With r²SCAN, we obtain for orthorhombic YIrZn (Pnma) an interband ε2 (3 eV) of 18 and an interband ε2 (5 eV) of 5.6.
With r²SCAN, we obtain for cubic Ta2VRu (Fm-3m) an interband ε2 (0.5 eV) of 48, an interband ε2 (0.75 eV) of 45, an interband ε2 (1 eV) of 46, an interband ε2 (1.25 eV) of 35, an interband ε2 (1.5 eV) of 37 and an interband ε2 (2 eV) of 31.
With r2SCAN+rVV10, we obtain for orthorhombic LiSn2Br6 (Pnnm) an interband ε2 (0.5 eV) of 1.5, an interband ε2 (0.75 eV) of 2.3, an interband ε2 (1 eV) of 1.5, an interband ε2 (1.25 eV) of 0.61, an interband ε2 (1.5 eV) of 0.17 and an interband ε2 (2 eV) of 0.55.
Calculations on cubic Laves phase YbFe2 with r²SCAN yield an interband ε2 (0.5 eV) of 104, an interband ε2 (0.75 eV) of 63, an interband ε2 (1 eV) of 45, an interband ε2 (1.25 eV) of 35, an interband ε2 (1.5 eV) of 27 and an interband ε2 (2 eV) of 22.
With r²SCAN, we obtain for tetragonal Ba2MgAu3Sn4 (P-4m2) an interband ε2 (3 eV) of 12 and an interband ε2 (5 eV) of 5.8.
With r²SCAN, we obtain for monoclinic Sc7C5 (C2/m) an interband ε2 (3 eV) of 11 and an interband ε2 (5 eV) of 7.5.
With r²SCAN, we obtain for orthorhombic Sc3OsC4 (Immm) an interband ε2 (0.5 eV) of 4.9, an interband ε2 (0.75 eV) of 6.1, an interband ε2 (1 eV) of 9.3, an interband ε2 (1.25 eV) of 12, an interband ε2 (1.5 eV) of 12 and an interband ε2 (2 eV) of 18.
With r²SCAN, we obtain for tetragonal Hf2TiPd2Al5 (P4/mbm) an interband ε2 (3 eV) of 14 and an interband ε2 (5 eV) of 11.